First-principles data

Compound & Case & Theory & Remark & Result \\
\hline
vitreous Si3N4 & one H2 molecule, solute at rest in its lowest-energy site in one amorphous cell, centred 2.39 Å from the nearest atom of the solute-free host, minimum solute–host separation r(H–N) = 2.24 Å & r2SCAN+rVV10 & a learned potential made the glass; for the intact gas, which may also react with the glass & rigid-host harmonic ω_max of the guest 4360 cm^-1; 2nd highest harmonic normal-mode frequency of the gas species with the glass network fixed 730 cm^-1; harmonic vibrational frequency of the guest's 3rd highest mode with the glass atoms frozen 610 cm^-1; 4th highest guest harmonic frequency in the frozen-host approximation 550 cm^-1; 5th highest guest harmonic frequency in the frozen-host approximation 460 cm^-1; 6th highest guest harmonic frequency in the frozen-host approximation 430 cm^-1 \\
RuO* → Ru* + O* on Ru(10-15) & - & RPBE//rev-vdW-DF2 & - & intrinsic activation energy of the surface step, from the adsorbed reactant 0.81 eV \\
Ti(HN(CH3)2)(N(CH3)2)2(NH2)Cp adsorbed on N/Ti-terminated TiN(100) & - & RPBE//rev-vdW-DF2 & the same calculation in rev-vdW-DF2 missed its lab check & formation energy referenced to solid Ti and gas-phase CH4, NH3 and H2 13.48 eV \\
gaseous RuS & name: ruthenium monosulfide & binary-encounter-Bethe (BEB) theory on Hartree-Fock orbitals with an ωB97M-V threshold & not checked against measurements; Hartree-Fock's electronic state may differ from DFT's & total ionisation cross section σ_ion for 10 eV electrons 0.733 Å²; total ionisation cross section σ_ion for 12 eV electrons 1.96 Å²; total ionisation cross section σ_ion for 15 eV electrons 3.64 Å²; total ionisation cross section σ_ion for 20 eV electrons 5.94 Å²; total ionisation cross section σ_ion for 30 eV electrons 8.51 Å²; total ionisation cross section σ_ion for 50 eV electrons 10.1 Å² \\